Q: What does PBEsol give for zinc-blende CdS in F-43m (-1.2% biaxial strain in the (001) plane)?
A: The mean electron mass is 0.11 m_e.
When unstrained CdS (wurtzite, P63mc) is measured, the electron mass is 0.205 m_e (single crystal, exciton magneto-absorption).

Task: estimate the PBE+SOC result for B3 BeTe.
Answer: mean electron mass 0.36 m_e

Task: estimate the PBE result for CuAu-ordered GaAlN2 (biaxial ε_∥ = +0.8%, (001) plane).
Answer: mean electron mass 0.25 m_e

Task: estimate the GLLB-SC result for NaCl-type SrO (biaxial ε_∥ = -1%, (111) plane).
Answer: mean electron mass 0.57 m_e
When unstrained SrO (Fm-3m) is measured, the electron mass is 0.77 m_e (polaron, Hall mobility).